{"compound": "orthorhombic NaKTeS2", "space_group": "Cmc21, orthorhombic", "method": "r2SCAN+rVV10", "computed energy gap [eV]": 1.00}
{"compound": "Ag2AuSn5P6", "space_group": "I-42m", "method": "r2SCANh", "computed energy gap [eV]": 1.11}
{"compound": "rhombohedral InHgPSe", "space_group": "R3m, rhombohedral", "method": "HSE06 hybrid DFT", "computed energy gap [eV]": 0.64}
{"compound": "Bi2HgTe4", "space_group": "R-3m", "method": "r2SCAN+D4", "computed energy gap [eV]": 0.27}
{"compound": "hexagonal AlTaB4", "space_group": "P6/mmm, hexagonal", "method": "DFT (PBEsol)", "computed energy gap [eV]": 0.00}
{"compound": "orthorhombic Li2Na2B2O5", "space_group": "Cmcm, orthorhombic", "method": "HSE06 hybrid DFT", "computed energy gap [eV]": 6.26}
{"compound": "orthorhombic SnBaGe", "space_group": "P212121, orthorhombic", "method": "r2SCAN meta-GGA", "computed energy gap [eV]": 0.41}
{"compound": "cubic AlGaPt6", "space_group": "Fm-3m, cubic", "method": "r2SCAN meta-GGA", "computed energy gap [eV]": 0.00}
{"compound": "monoclinic mercurous tungstate", "space_group": "C2/c, monoclinic", "method": "r2SCANh", "computed energy gap [eV]": 2.81}
{"compound": "Ga4SnTe9", "space_group": "P4", "method": "HSE06 hybrid DFT", "computed energy gap [eV]": 1.31}
{"compound": "cubic AlCoV6", "space_group": "Pm-3, cubic", "method": "r2SCAN meta-GGA", "computed energy gap [eV]": 0.00}
{"compound": "BaLaC4", "space_group": "C2/m", "method": "r2SCAN meta-GGA", "computed energy gap [eV]": 0.00}
{"compound": "hexagonal OsRu2Re3B9", "space_group": "P-62m, hexagonal", "method": "HSE06 hybrid DFT", "computed energy gap [eV]": 0.00}
{"compound": "cubic Cd3MgSe4", "space_group": "P-43m, cubic", "method": "HSE06 hybrid DFT", "computed energy gap [eV]": 2.04}
{"compound": "HgZn2Sb3", "space_group": "P21/c", "method": "HSE06 hybrid DFT", "computed energy gap [eV]": 0.20}
{"compound": "rhombohedral Al4ZnON4", "space_group": "R3m, rhombohedral", "method": "GW (G0W0@r2SCAN)", "computed energy gap [eV]": 3.51}
{"compound": "monoclinic Sn4Ca3SrO12", "space_group": "Pm, monoclinic", "method": "HSE06 hybrid DFT", "computed energy gap [eV]": 3.98}
{"compound": "trigonal Zn4GeO6", "space_group": "P3, trigonal", "method": "HSE06 hybrid DFT", "computed energy gap [eV]": 3.39}
{"compound": "rhombohedral V4Ba6SeS15", "space_group": "R3c, rhombohedral", "method": "r2SCAN meta-GGA", "computed energy gap [eV]": 1.75}
{"compound": "Zr3TiO8", "space_group": "P21", "method": "DD-r2SCANH with spin-orbit coupling", "computed energy gap [eV]": 4.50}
{"compound": "monoclinic GaYLuSbO7", "space_group": "C2/c, monoclinic", "method": "HSE06 hybrid DFT", "computed energy gap [eV]": 4.90}
{"compound": "orthorhombic Nb2Ti", "space_group": "Fmmm, orthorhombic", "method": "r2SCAN+rVV10", "computed energy gap [eV]": 0.00}
{"compound": "monoclinic Al2Ca3N4", "space_group": "C2/c, monoclinic", "method": "HSE06 hybrid DFT", "computed energy gap [eV]": 3.76}
{"compound": "trigonal Fe2Ba4Li2KH15", "space_group": "P-3m1, trigonal", "method": "r2SCAN meta-GGA", "computed energy gap [eV]": 1.43}